First-principles data

When Ca2Rh3As (R-3m) (+1% biaxial strain in the (0001) plane) is calculated with DFT-HSE06, the softest optical mode frequency at q = 0 (negative if unstable) is 96.83 cm-1. We ran DFT-PBEsol on Ga (R3̄m, No. 166) and found that its softest optical mode frequency at q = 0 (negative if unstable) is 21.66 cm-1. When K2PtS2 (Cmc21) is calculated with DFT-PBEsol, the softest optical mode frequency at q = 0 (negative if unstable) is 21.29 cm-1, the ε∞ (isotropic average) is 5.413 and the orientationally averaged refractive index in the long-wavelength limit is 2.327. We ran DFT-PBEsol on LaBaSi₂Ge₂ (P3̄m1, No. 164) and found that its softest optical mode frequency at q = 0 (negative if unstable) is 73.52 cm-1, its ab-plane electron-phonon resistivity at 300 K is 34.00 uOhm cm, its phonon-limited electrical resistivity ρc at 300 K is 95.79 uOhm cm, its electron-phonon interaction constant lambda is 0.835 and its average distance an electron travels between collisions at 300 K is 3.857 nm. We ran DFT-PBEsol on HgCaI₂ (R3̄m, No. 166) ((112̄0) in-plane biaxial strain of +4.5%, no out-of-plane cell relaxation) and found that its softest optical mode frequency at q = 0 (negative if unstable) is 10.07 cm-1, its ε∞ (isotropic average) is 3.743 and its orientationally averaged refractive index in the long-wavelength limit is 1.935. When α-GeTe (R3m, No. 160) is calculated with optB88-vdW, the softest optical mode frequency at q = 0 (negative if unstable) is 97.67 cm-1. When MgCaSeS (Amm2, No. 38) ([010] axis strained by -3.6%, remaining dimensions unchanged) is calculated with DFT-HSE06, the softest optical mode frequency at q = 0 (negative if unstable) is -123.7 cm-1. When Sn₆Ga₂Mn (P6̄2m, No. 189) is calculated with MACE-MPA-0 (machine-learned potential) (remark: not the ground state), the softest optical mode frequency at q = 0 (negative if unstable) is 30.49 cm-1. We ran optB86b-vdW on 1T-HfSe2 (P-3m1) (+3% shear strain between [1-100] and [0001]) and found that its softest optical mode frequency at q = 0 (negative if unstable) is 90.90 cm-1. We ran DFT-PBEsol on SrHe₂TiF₆ (Fm3̄m, No. 225) and found that its softest optical mode frequency at q = 0 (negative if unstable) is 30.10 cm-1, its ε∞ (isotropic average) is 2.115, its orientationally averaged refractive index in the long-wavelength limit is 1.454 and its Δn (ne − no) is 0.000. When ordered Ba₀.₅Ca₀.₅O (P6₃/mmc, No. 194) is calculated with DFT (LDA), the softest optical mode frequency at q = 0 (negative if unstable) is 76.58 cm-1. We ran DFT-PBEsol on BaAg2Al (R-3m) and found that its softest optical mode frequency at q = 0 (negative if unstable) is 58.19 cm-1, its ab-plane electron-phonon resistivity at 300 K is 14.38 uOhm cm, its phonon-limited electrical resistivity ρc at 300 K is 93.14 uOhm cm, its electron-phonon interaction constant lambda is 0.446 and its average distance an electron travels between collisions at 300 K is 7.516 nm. We ran DFT-PBEsol on RuNiSrGe₂ (I4̄m2, No. 119) ((001) plane strained biaxially by +3%) and found that its softest optical mode frequency at q = 0 (negative if unstable) is 126.0 cm-1. We ran DFT-r2SCAN on InGa2B2N5 (R3m) (at 1.5 GPa) and found that its softest optical mode frequency at q = 0 (negative if unstable) is 62.80 cm-1. When BaNa₄Sb₂ (R3̄m, No. 166) is calculated with DFT-PBEsol, the softest optical mode frequency at q = 0 (negative if unstable) is 58.49 cm-1. When BN (F-43m) (+0.5% biaxial strain in the (111) plane) is calculated with DFT-PBEsol, the softest optical mode frequency at q = 0 (negative if unstable) is 1030 cm-1, the κl,avg (300 K) is 821.4 W/m·K, the κph(300 K) perpendicular to the c axis is 813.8 W/m·K, the κL,c(300 K) is 836.8 W/m·K and the lattice thermal conductivity (κxx + κyy + κzz)/3 at 300 K with one isotope per element is 1724 W/m·K. In experiments on unstrained BN (cubic, F-43m), the thermal conductivity is 6 W/(cm K), or 600 W/(m K) (polycrystal). In experiments on unstrained BN (zincblende, F-43m), the thermal conductivity is 7.4 W/(cm K). When Hg₅CdS₂Se₄ (P1, No. 1) is calculated with MACE-MPA-0 (machine-learned potential), the softest optical mode frequency at q = 0 (negative if unstable) is 21.51 cm-1. When Ga₂Ru₃Mn (P3̄m1, No. 164) is calculated with SevenNet-0 (machine-learned potential), the softest optical mode frequency at q = 0 (negative if unstable) is 86.43 cm-1. When ZnBeSe₂ (Pna2₁, No. 33) is calculated with DFT-r2SCAN, the softest optical mode frequency at q = 0 (negative if unstable) is 69.92 cm-1, the ε∞ (isotropic average) is 5.961 and the orientationally averaged refractive index in the long-wavelength limit is 2.442. We ran SevenNet-0 (machine-learned potential) on ZrBaAs₂O₈ (P3̄, No. 147) and found that its softest optical mode frequency at q = 0 (negative if unstable) is 38.78 cm-1. When Ca4MgTe5 (Immm) (-1% biaxial strain in the (001) plane) is calculated with DFT-PBEsol, the softest optical mode frequency at q = 0 (negative if unstable) is 52.61 cm-1, the ε∞ (isotropic average) is 7.293 and the orientationally averaged refractive index in the long-wavelength limit is 2.701. We ran r²SCAN+D3(BJ) on ordered Zr₀.₅Ti₀.₅Te₂ (C2/m, No. 12) (under uniaxial strain of -1.2% in the [100] direction) and found that its softest optical mode frequency at q = 0 (negative if unstable) is 56.62 cm-1. We ran DFT-HSE06 on ZnTi₂N MAX phase ((0001) plane strained biaxially by +2%) and found that its softest optical mode frequency at q = 0 (negative if unstable) is 85.15 cm-1. When Ba2TiSnS6 (Fm-3m) is calculated with DFT-PBEsol, the softest optical mode frequency at q = 0 (negative if unstable) is -131.0 cm-1.